First-principles data

r2SCAN run on Li2PdP2O7 (Imma), at 600 K finished: phonon frequency below which 50% of the heat is carried for a grain size of 100 nm = 62 cm^-1, phonon frequency below which 90% of the heat is carried for a grain size of 100 nm = 280 cm^-1
r2SCAN run on BaN₂Si (Cmce, no. 64), at 600 kelvin finished: phonon frequency below which 50% of the heat is carried for a grain size of 100 nm = 123 cm^-1, phonon frequency below which 90% of the heat is carried for a grain size of 100 nm = 565 cm^-1
r2SCAN run on HgMg₃S₄ (Pmn2₁, no. 31), at 300 kelvin finished: phonon frequency below which 50% of the heat is carried for a grain size of 100 nm = 106 cm^-1, phonon frequency below which 90% of the heat is carried for a grain size of 100 nm = 194 cm^-1
r2SCAN run on AgCuAl2Se4 (I-42m), at 300 K finished: phonon frequency below which 50% of the heat is carried for a grain size of 100 nm = 74 cm^-1, phonon frequency below which 90% of the heat is carried for a grain size of 100 nm = 168 cm^-1